Simulation summary

Q: What does DFT-r2SCAN give for a complex of a phosphorus-site vacancy and a carbon substitutional on phosphorus (V_P–C_P) in ZB indium monophosphide (defect charge 0, C1 point symmetry)?
A: The mean bond length d_C–In from the defect C to its 3 nearest In atoms (64-atom host supercell, 1×1×1 k-mesh) is 2.215 Å and the total spin magnetic moment is 0 Bohr magnetons.